Simulation summary

Ga2Al3As4Sb(11-20) surface in No. 160, slab thickness = 4.1 Å by PBE+D3 → electron affinity 3.50 eV